{"formula": "O6TiZn2Zr", "sg": "R3", "xc": "DFT-PBEsol", "electron band mass [m_0]": 0.91}
{"formula": "Ga5InN6", "sg": "P3m1", "case": "(0001)-plane biaxial strain: +1%", "xc": "DFT-PBE", "electron band mass [m_0]": 0.11}
{"formula": "Br3Cs2I3Zr", "sg": "R3m", "case": "(0001)-plane biaxial strain: +1%", "xc": "DFT-r2SCAN", "remark": "doubtful", "electron band mass [m_0]": 1.59}
{"formula": "W4S7Se", "sg": "Cm", "xc": "GFN1-xTB (tight binding)", "remark": "doubtful", "electron band mass [m_0]": 0.63}
{"formula": "Ba3ZrTi2O9", "sg": "Pmm2", "case": "+3.6% biaxial strain in the (001) plane", "xc": "DFT (LDA)", "electron band mass [m_0]": 0.71}
{"formula": "K2Se", "sg": "Fm-3m", "case": "on the lattice of K2Te", "xc": "DFT-PBE", "electron band mass [m_0]": 0.33}
{"formula": "BrCaH", "case": "ultrathin sheet", "xc": "DFT-PBE", "electron band mass [m_0]": 0.68}
{"formula": "Pb4Sn3Te7", "sg": "C2/m", "case": "uniaxial [100] strain of +3%", "xc": "DFT-PBE", "remark": "doubtful: the gap is so narrow that the bands may be inverted", "electron band mass [m_0]": 0.13}
{"formula": "CdZn3O4", "sg": "Amm2", "case": "on the lattice of MgZn3O4", "xc": "WC", "electron band mass [m_0]": 0.12}
{"formula": "Ga4SeTe3", "sg": "P-3m1", "case": "P-3m1 ordering, 17% unlike pairs", "xc": "r²SCAN+D3(BJ)", "electron band mass [m_0]": 0.15}
{"formula": "AlNbO6Pb2", "sg": "I4mm", "case": "Amm2 ordering, 100% unlike pairs", "xc": "DFT-PBE", "electron band mass [m_0]": 0.62}
{"formula": "GaMgO4Sc", "sg": "R3m", "case": "(0001)-plane biaxial strain: +1.5%", "xc": "DFT-r2SCAN", "electron band mass [m_0]": 0.44}
{"formula": "BN2Sb", "sg": "P-3m1", "case": "uniaxial [0001] strain of +4.5%", "xc": "DFT (LDA)", "remark": "doubtful", "electron band mass [m_0]": 0.55}
{"formula": "LiNbO3-type GeO3Zn", "case": "(10-10)-plane biaxial strain: -1%", "xc": "DFT (LDA)", "electron band mass [m_0]": 0.24}
{"formula": "Pb2TiSnO6", "sg": "P4mm", "xc": "WC", "electron band mass [m_0]": 0.76}
{"formula": "CdGeO4Zn", "sg": "Imma", "xc": "DFT-PBEsol", "electron band mass [m_0]": 0.19}